Simulation summary

1. WMo2S5Te [P3m1], +1% biaxial strain in the (0001) plane: GFN1-xTB (tight binding) (remark: doubtful: it relaxed to a cell whose proportions differ from the given one's by over 8%) volume per atom 18 Å^3/atom
2. Rb2SnF2Cl4 [C2/m]: PBEsol (remark: doubtful: two programs disagree under PBEsol; without LO-TO splitting) maximum zone-center phonon frequency (no LO-TO splitting) 514 cm-1